DFT results

Within r2SCAN+D3(BJ), Zr4P2Se3S in Pm (remark: doubtful) is found to have a density of states within about 0.2 eV of the Fermi level of 0.343 states/eV per atom.